compound	symmetry	case	method	remark	result
the aqueous cleavage of the Cd-S bond of Cd(OH)(H2O)2-SH (a cluster model of CdS) by acid hydrolysis with H3O⁺	-	3 further explicit waters, etchant at 1 mol/L, hydrolysis	ωB97M-V/C-PCM//B3LYP-D4	this method missed its lab check; the metal has fewer neighbors than in many solids, so may react far more easily than its film; the metal may hold too few waters; ωB97M-V's barriers on metals are below measured ones	Gibbs energy barrier at 25 °C (largest rise from the reactants or any minimum reached first) 52.5 kJ/mol; log10 of the Eyring rate per bond in s⁻¹ (25 °C, 1 mol/L of etchant) 3.6
[Mg(C3H3O4)(H2O)4]⁺ cation in water	-	octahedral, singlet, ligand bound by 2 carboxyl O, protonated at carboxyl O; ligand, in any protonation state: malonate	B3LYP-D4/C-PCM with 12 explicit outer waters	-	mean bond length from Mg to the ligand's carboxyl O 2.064 Å; mean bond length from Mg to water 2.103 Å; number of hydrogen bonds donated to the outer waters 9; number of hydrogen bonds accepted from the outer waters 5
cubic RhAl intermetallic	Pm-3m	Sb on the Al site	r²SCAN	not checked against measurements	solution energy (against bulk Sb and bulk Al) 3.43 eV
elementary step CH3CNCH2* → CH3CN* + CH2* over (Ni,Si)-terminated NiSi(010) indexed with b < a < c	-	-	RPBE//rev-vdW-DF2	not checked against measurements	reaction energy (each species adsorbed separately) -0.69 eV
wurtzite AlN	-	interstitial H atom adjacent to B on the Al site, charge 0, spin 1/2, about Cs symmetry, nucleus: Al with 4 N at 1.89 to 1.96 Å, 3.28 Å from the atom with the most spin	PBEsol on HSE06 geometries	this charge is never the stable one; the isotropic part lacks core polarization	isotropic ²⁷Al hyperfine coupling a 77.4 MHz; axial ²⁷Al hyperfine coupling b (A∥ = a + 2b) 3.14 MHz
Si (Fd-3m) substitutionally doped with 1.5×10²¹ cm⁻³ Zn (3.12 at.%)	-	non-SOC calculation, ordered array of neutral impurities, host at its undoped r2SCAN lattice constants	HSE06 on r2SCAN geometries	not checked against measurements	shift on doping of the lowest level into which the valence band edge splits (minority spin) -0.613 eV; spectral weight of the lowest level into which the valence band edge splits (minority spin) 30 %; shift on doping of the second-lowest level into which the valence band edge splits (minority spin) 0.748 eV; spectral weight of the second-lowest level into which the valence band edge splits (minority spin) 67 %
the reaction TiCpCl3* + H* → TiCpCl2* + HCl* on Al-terminated Al3Ti(110) precovered with 17.1 H per nm²	-	1.4 nm² cell	rev-vdW-DF2	this method missed its lab check on clean surfaces' barriers; the layer rearranges into a higher form than its reference, and a lower one may exist; the search may have missed a lower arrangement of the layer	activation barrier from the separately adsorbed reactants 2.31 eV
TiSi2O6 with an amorphous structure	-	one Ar atom, guest stationary in the most stable position of one cell, its centre 2.72 Å from the nearest atom of the empty glass, nearest guest–host pair Ar–O at 2.95 Å	r2SCAN+rVV10	a learned potential made the glass; bonds of the glass change; counted from a lower form of the glass	harmonic wavenumber of the guest with the glass held still (highest mode) 160 cm-1; harmonic wavenumber of the guest with the glass held still (2nd highest mode) 100 cm-1; harmonic wavenumber of the guest with the glass held still (3rd highest mode) 60 cm-1
SiO2(101) (α-cristobalite, 4.9 single silanols/nm²)	-	reaction O-Ta(NMe2)4* + H2O2 → O-Ta(NMe2)3(OOH)* + HNMe2 (co-reactant's ligand exchange; following O-H* + Ta(NMe2)5 → O-Ta(NMe2)4* + HNMe2; the grafted Ta is bonded to one O of the surface), A_cell = 1.63 nm²	HSE06-D3(BJ)//r2SCAN+rVV10	r2SCAN+rVV10 missed its lab check on barriers; a lower path may exist	activation barrier (from the adsorbed state) 0.47 eV; transition-state energy (relative to the separated reactants) -0.26 eV; reverse barrier (from the adsorbed products) 1.31 eV; overall barrier (largest rise from any state to a later one, desorption included) 1.16 eV
ZrSiO4 with an amorphous structure	-	one H2O molecule, at one cell's bottleneck, in a ring of 1 Zr, 6 Si and 7 O atoms, centred 1.88 Å from the nearest atom of the undisturbed glass, closest contact H to O 1.92 Å	r2SCAN+rVV10	not checked against measurements; a learned potential made the glass; for the intact gas, which may also react with the glass; a lower path may be missing	barrier to permeation (highest point of the easiest path through the glass, relative to the free gas) 0.49 eV; barrier to diffusion (highest point of the easiest path through the glass, relative to the lowest site) 1.61 eV; zero-point correction to the barrier to permeation 0.13 eV
cubic diamond (C)	-	substitutional Sn impurity adjacent to a substitutional O impurity, charge +1, spin 1/2, about Cs symmetry, nucleus: Sn with 1 O at 1.88 Å and 5 C at 1.88 to 2.58 Å, part of the defect, 2.61 Å from the atom with the most spin	PBEsol on HSE06 geometries	the isotropic part lacks core polarization	isotropic ¹¹⁹Sn hyperfine coupling a 57.4 MHz; axial ¹¹⁹Sn hyperfine coupling b (A∥ = a + 2b) -21.0 MHz
Mo/o-Hf0.5Zr0.5O2/Mo stack in short circuit ((001)-oriented Pca2_1 film, (110)-oriented metal)	-	8 cation planes thick, ordered alloy, bcc Mo strained to fit the film, abrupt single-domain model, polarization counted from cubic fluorite, with 1/2 O added and 1/2 H added for each outermost cation at its top interface, polarized away from the top interface	r2SCAN+rVV10	not checked against measurements	out-of-plane electric field in the film (negative if it opposes the polarization) -1.5 MV/cm
amorphous In-Zn oxide (In:Zn = 1:5)	-	O atom (of a hydroxyl; neighbours Zn at 1.98 Å (which has 4 O), Zn at 2.01 Å (4 O), Zn at 2.07 Å (4 O); H at 0.982 Å; 0.98 Å from the defect) at two interstitial H from a split H2 (charge 0; as one H on metal and a hydroxyl; the metals nearest to either H are Zn at 1.7 Å, Zn at 1.7 Å, Zn at 2.3 Å, Zn at 2.4 Å and Zn at 2.6 Å)	HSE06 on r2SCAN geometries	such values missed their lab check; a learned potential made the glass	quadrupole coupling C_Q of ¹⁷O -5.25 MHz; field-gradient asymmetry η 0.62
bond scission in Mo(NH)(PF3)3* to give Mo(NH)(PF3)2* and PF3* on a β-Mo2N(001) slab terminated by Mo and N atoms	-	-	harmonic transition-state theory on optB88-vdW//rev-vdW-DF2	the same calculation in rev-vdW-DF2 missed its lab check on barriers; only an estimate, as no saddle converged	log10 of the forward rate constant in s⁻¹ (200 °C) 12.7; log10 of the forward rate constant in s⁻¹ (300 °C) 12.7; log10 of the forward rate constant in s⁻¹ (400 °C) 12.7; log10 of the backward rate constant in s⁻¹ (300 °C, per site at unit coverages) 12.6
aqueous-phase reaction between H2O and Ge(OH)(GeH3)2(OGeH3) forming GeH3(OH) and Ge(OH)2(GeH3)2	-	un-ionized molecules at 1 M in pure water, without explicit solvation	LC-ωPBE-D3(BJ)/SMD//B3LYP-D4	checked against only a few measurements	Gibbs energy of reaction at 25 °C -2.8 kJ/mol
clean TiN(100) slab	-	C atom (bonded to 3 H and C; one of 4 alike) of intact adsorbed Si(OEt)4, 0.86 nm⁻² coverage	r2SCAN ΔSCF on r2SCAN+rVV10 geometries	not checked against measurements	initial-state part of the C 1s shift (relative to C bonded to 3 H and C in gaseous Si(OEt)4, after adding the adsorbate-free surface's work function) 0.44 eV